MACE-MPA-0 (machine-learned potential) run on MgZnO₂ (Pmn2₁), +1.5% uniaxial strain along [001] finished: atomic volume = 12.3 Å3/atom
LDA run on Ru₄GeSi (P6̄m2), at 6 GPa finished: atomic volume = 12.8 Å3/atom